Calculated properties

At the HSE level, the Ba_C defect in 3C-SiC (F4̄3m, No. 216) shows a Ba–Si nearest-neighbour bond length for charge +4 of 2.71 Å, a distance of the Ba atom from the lattice site, charge +4 of 0.09 Å, a Ba–Si nearest-neighbour bond length for charge +3 of 2.72 Å, a distance of the Ba atom from the lattice site, charge +3 of 0.07 Å, a Ba–Si nearest-neighbour bond length for charge +2 of 2.74 Å and a distance of the Ba atom from the lattice site, charge +2 of 0.06 Å.

According to DD-RSH-CAM, the Ba_Ge defect in GeSi₃ (P4̄m2, No. 115) (alloy with ordered site occupancies) (remark: this charge state isn't settled) has a Ba–Si nearest-neighbour bond length for charge +1 of 3.13 Å and a distance of the Ba atom from the lattice site, charge +1 of 0.96 Å.